DFT results

TiNb5 (space group C2/m) by r2SCAN => crystal density 7.94 g/cm³, E_compound − E_competing phases 15 meV per atom, atomisation energy per atom 6.13 eV/atom, density of states at the Fermi level 1.56 per eV per atom
Th2Al2C3 (space group Pnnm) by PBEsol => crystal density 8.54 g/cm³, E_compound − E_competing phases -47 meV per atom, density of states at the Fermi level 0.14 per eV per atom
antiperovskite Nd3PbN (space group Pm-3m) by r2SCAN => crystal density 8.57 g/cm³, E_compound − E_competing phases -13 meV per atom, density of states at the Fermi level 0.59 per eV per atom
LiNbO2 (space group P63/mmc) by vdW-DF3-opt2 => crystal density 5.76 g/cm³, E_compound − E_competing phases -122 meV per atom
V3GaC (space group Cmcm) by r2SCAN => crystal density 6.49 g/cm³, E_compound − E_competing phases 15 meV per atom, atomisation energy per atom 5.38 eV/atom, density of states at the Fermi level 0.54 per eV per atom
Tb3Ag3Ga8 (space group Immm) by r2SCAN => crystal density 8.57 g/cm³, E_compound − E_competing phases -1 meV per atom, density of states at the Fermi level 0.20 per eV per atom
wurtzite-stannite Ag2ZnGeS4 by r2SCAN => crystal density 4.66 g/cm³, E_compound − E_competing phases 13 meV per atom, atomisation energy per atom 3.32 eV/atom [measured: Ag2ZnGeS4 (tetragonal): density = 4.6799 g/cm³ (calculated from X-ray lattice parameters)]
K2CrOF5 (space group Cmcm) by r2SCAN+U => crystal density 2.97 g/cm³, E_compound − E_competing phases 52 meV per atom
Rb2Mg5Ga3 (space group I4/mmm) by r2SCAN => crystal density 3.02 g/cm³, E_compound − E_competing phases 48 meV per atom, atomisation energy per atom 1.94 eV/atom, density of states at the Fermi level 0.51 per eV per atom
Mg4FeO5 (space group C2/m) by r2SCAN+U => crystal density 4.07 g/cm³, E_compound − E_competing phases 9 meV per atom
chalcopyrite magnesium germanium phosphide by r2SCAN => crystal density 2.99 g/cm³, E_compound − E_competing phases 5 meV per atom, atomisation energy per atom 3.50 eV/atom [measured: MgGeP2 (sphalerite, F-43m): density = 2.92 g/cm³ (298 K, X-ray)]
SmCo2Ge2 (space group I4/mmm) by r2SCAN => crystal density 8.44 g/cm³, E_compound − E_competing phases -47 meV per atom, density of states at the Fermi level 0.52 per eV per atom